Within HISS, interstitial H near the interface of amorphous Al2O3 on ZnO(11-20) (1.8 Å into the amorphous Al2O3 from interface 1, bonded to 1 O at charge +1, bonded to 1 Al at charge -1) (remark: one site in one model; a metastable level in HSE06; the same calculation in HSE06 missed its lab check) is found to have an E(0/-1) − EV, with EV of ZnO of 2.22 eV.